Calculations on Ag3Au4Ga4 [P-1] with r²SCAN yield an Im ε_inter at ħω = 3 eV of 8.8 and an Im ε_inter at ħω = 5 eV of 4.3.